Simulation summary

compound, space group, system, measured, functional, remark, electron affinity [eV]
NaN₃(100) surface, C2/m, 11.8 Å thick layer, -, PBEsol, -, 1.4
Hf₂Zr₂P₄ICl₃, -, 2D sheet, -, PBEsol, doubtful, 4.5
hafnon (HfSiO₄), -, "(110) surface plane, 7.0 Å thick layer", -, PBE, -, 3.6
YScO₃(112̄0) surface, P3m1, 7.1 Å thick layer, -, HSEsol, -, 1.4
ZrSSe, P3m1, "2D sheet, 3-layer stack", -, HSE06@PBE, doubtful, 4.9
InAlO₃(101̄0) surface, P6₃/mmc, 5.6 Å thick layer, -, HSE06, -, 4.0
BiSbTe₃, P2/m, "2D sheet, 3-layer stack", -, PBE+D3(BJ), -, 4.4
perovskite MgGeO₃(100) surface, Pnma, 7.7 Å thick layer, -, PBEsol, -, 4.5
PdSeS(010) surface, P2₁/c, 5.7 Å thick layer, -, PBE, -, 4.6
MgCd₂PAs(112̄0) surface, P3m1, 8.4 Å thick layer, -, LDA, -, 4.6
SnSSe, C2/m, "2D sheet, 1L nanosheet", -, HSE06, -, 5.0
NbOI₂, C2, "2D sheet, 3-layer stack", -, r²SCAN+D3(BJ), -, 4.4
B2O3, R-3c, "sheet, 1 layer", -, SCAN, -, 1.3
GeSb2Te4, -, sheet, -, PBE, doubtful, 4.1
wurtzite AlP(101̄0) surface, P6₃mc, 10.0 Å thick layer, -, r2SCAN, -, 3.8
ferroelectric LiNbO₃(112̄0) surface, -, 5.1 Å thick layer, LiNbO3 (R3c): electron affinity = 1.5 eV, PBE, -, 2.8
SnGeSe2, P21/m, "sheet, 1 layer", -, rev-vdW-DF2, -, 4.1
sinoite (Si₂N₂O), -, "(010) surface plane, 5.5 Å thick layer", -, PBEsol, -, 3.2
alpha-quartz SiO2, P3221, "(0001) surface, 9.1 Å film", SiO2 (phase not stated): electron affinity = 0.9 eV, PBE, -, 4.7
GeTe, -, 2D sheet, -, r2SCAN, -, 3.4
delafossite CuInO₂(112̄0) surface, -, 9.9 Å thick layer, -, PBE+D3(BJ), -, 4.2
HAlO₂(001) surface, Pa3̄, 9.5 Å thick layer, -, PBE, -, 2.6
NaNO2, Imm2, "(010) surface, 8.2 Å film", -, r2SCAN, -, 4.4
AuScO2, P63/mmc, "(10-10) surface, 11.2 Å film", -, WC, -, 3.3
InTe(110) surface, C2/m, 8.3 Å thick layer, -, PBE, -, 4.7
rutile TiO₂(100) surface, P4₂/mnm, 6.9 Å thick layer, "TiO2 (rutile, P42/mnm): electron affinity = 4 eV", PBE+U, -, 5.1
half-Heusler NbRuSb(110) surface, F4̄3m, 8.7 Å thick layer, -, revPBE, -, 3.8
rutile ZnF2, P42/mnm, "(001) surface, 7.9 Å film", -, HSE06@PBE, -, 3.8
ScGe₂SbS₅, P3m1, "2D sheet, 1L nanosheet", -, r²SCAN+rVV10, doubtful, 4.3
CsPbBr3, I4/mcm, "(100) surface, 8.3 Å film", -, HSE06@PBE, -, 3.3
LiAlS₂(112̄0) surface, P3m1, 11.3 Å thick layer, -, PBEsol+D3, -, 3.6
PbSnI₆, R3, "2D sheet, 2-layer stack", -, HSE06@PBE, -, 5.2